Calculated properties

When V3MnCu2S8 in R3m, no. 160 is calculated with r2SCAN+rVV10, the calculated density is 4.16 g/cm³, the cohesive energy (E_coh) is 4.63 eV/atom and the Fermi-level density of states is 0.317 per eV per atom.

When Nb5B2N2 in Cmmm is calculated with r2SCAN, the bulk elastic modulus is 275 GPa.